Computed values

| Crystal | Space group | Case | Method | Remark | Result |
|---|---|---|---|---|---|
| wurtzite GaN | P63mc | Cu on Ga's site, charge -1, spin 1/2, about Cs symmetry, nucleus: N with 3 Ga at 1.92 Å and 1 Cu at 1.96 Å, 1.96 Å from the atom with the most spin | r2SCAN on HSE06 geometries | - | ¹⁴N quadrupole coupling constant e²qQ/h 0.50 MHz; N↑ − N↓ in the atom's Voronoi cell 0.187 electrons |
| wurtzite AlN | #186 | (v<sub>Al</sub> + H<sub>i</sub>) complex, charge -1, spin 1/2, about Cs symmetry, nucleus: N with 4 Al at 1.89 to 1.90 Å, 2.88 Å from the atom with the most spin | r2SCAN on HSE06 geometries | the sign means little, as η is near 1 | ¹⁴N quadrupole coupling constant e²qQ/h 0.10 MHz |
| β-Si<sub>3</sub>N<sub>4</sub> | #176 | Si<sub>i</sub>, charge +3, spin 1/2, about Cs symmetry, nucleus: N with 3 Si at 1.76 to 1.80 Å, 2.29 Å from the atom with the most spin | r2SCAN on HSE06 geometries | the sign means little, as η is near 1 | ¹⁴N quadrupole coupling constant e²qQ/h 0.61 MHz |
| sinoite (Si<sub>2</sub>N<sub>2</sub>O) | - | (v<sub>O</sub> + v<sub>Si</sub>) complex, charge 0, spin 1, about C1 symmetry, nucleus: N with 2 Si at 1.70 to 1.71 Å, 3.0 Å from the atom with the most spin | r2SCAN on HSE06 geometries | the ground state is unsure | ¹⁴N quadrupole coupling constant e²qQ/h 4.23 MHz; N↑ − N↓ in the atom's Voronoi cell 0.720 electrons |